DFT results

GdYIr3Ga intermetallic in R3m | PET-OMat-S (machine-learned potential) | B_0: 159 GPa
NbRu3B in Pm-3m | PBEsol | Poisson's ratio (Voigt–Reuss–Hill average): 0.238 | polycrystalline longitudinal elastic wave velocity v_l: 7.180 km s⁻¹ | v_t (polycrystal): 4.210 km s⁻¹ | Θ_D (elastic): 589.6 K
rubidium lithium tin chloride (RbLiSnCl6) in P312, at p = 2 GPa | PBEsol (remark: without LO-TO splitting) | ω_max(Γ): 338 cm-1
nickel boride (Ni2B) in I4/mcm, (001) plane strained biaxially by +1% | r²SCAN | N(E) within ~0.2 eV of E_F: 0.608 states/eV per atom | E_strain: 2.687 meV atom⁻¹ | average in-plane stress (tensile positive): 4.841 GPa
ordered Sn0.25Si0.75O2 in Cmmm | PBEsol0 | theoretical direct band gap: 6.216 eV
copper silver chloride (Cu3AgCl4) in I-42m, (001) plane strained biaxially by -1.6% | HSEsol (remark: without LO-TO splitting) | ω_max(Γ): 247 cm-1
cadmium zirconium oxide (Cd2Zr3O8) in C2/m | PBEsol | ε_s: 19
Ga2S2Te in Cc, uniaxially strained by +1.5% along [100] | GW (G0W0 from PBEsol) | theoretical E_g: 2.8 eV
magnesium mercury sulfide (MgHg2S3) in Cc, uniaxially strained by +3.6% along [010] | PBEsol | cell volume per atom: 25 Å^3/atom
ScRhCu2 intermetallic in P4/mmm | LDA | cell volume per atom: 13 Å^3/atom
zinc scandium gallium oxide (Zn2ScGa3O8) in R-3m | r²SCAN | ε_s: 12
SnGeSi in P3m1, (0001) plane strained biaxially by +2% | revTPSS | N(E) within ~0.2 eV of E_F: 0.045 states/eV per atom
Ag10PtAu intermetallic in Fmmm, (100) plane strained biaxially by +1.5% | PBEsol (remark: without LO-TO splitting) | ω_max(Γ): 181 cm-1
Ca2PdO4 in Cmmm | M06-SX | theoretical direct band gap: 3.650 eV
Cu10InSn intermetallic in C2/m | r2SCAN+SOC | N(E) within ~0.4 eV of E_F: 0.271 states/eV per atom
ZnInGaSe4 in I-4 | r2SCAN+D3(BJ)-ATM | average electronic part of the relative permittivity: 6.864 | direction-averaged n(0): 2.620
lutetium indium gallium nitride (LuIn3GaN5) in R3m | PET-OMat-S (machine-learned potential) | B_0: 124 GPa
PbB2ZrS6 in R-3 | SevenNet-l3i5 (machine-learned potential) | C44: 14.12 GPa | highest zone-center phonon frequency of the computed cell: 834.0 cm-1 | Poisson's ratio (Voigt–Reuss–Hill average): 0.325 | polycrystalline longitudinal elastic wave velocity v_l: 4.186 km s⁻¹ | v_t (polycrystal): 2.131 km s⁻¹ | Θ_D (elastic): 251.3 K
ordered ZnS0.25Se0.75 in Cm, (001) plane strained biaxially by -1% | B1WC | theoretical direct band gap: 2.391 eV
KNaCu2Se2 in P-3m1, -2% biaxial strain in the (0001) plane | HSE06 | theoretical direct band gap: 1.222 eV | E_strain: 8.338 meV atom⁻¹ | average in-plane stress (tensile positive): -3.114 GPa
manganese gallium tin silicide (Mn6GaSn2Si3) in Cmmm, at p = 16 GPa | PBEsol | lowest optical phonon frequency at Γ (imaginary shown as negative): 80.72 cm-1
GaTaO4 in Cmmm, +1% uniaxial strain along [010] | LDA | cell volume per atom: 11 Å^3/atom
ordered Ge0.5Si0.5C in P-6m2, uniaxially strained by +0.5% along [11-20] | GFN1-xTB (tight binding) | theoretical direct band gap: 2.120 eV
In7Sn2 intermetallic in P-31m, (11-20) plane strained biaxially by -0.8% | r2SCAN+SOC | E_strain: 0.592 meV atom⁻¹ | average in-plane stress (tensile positive): -0.537 GPa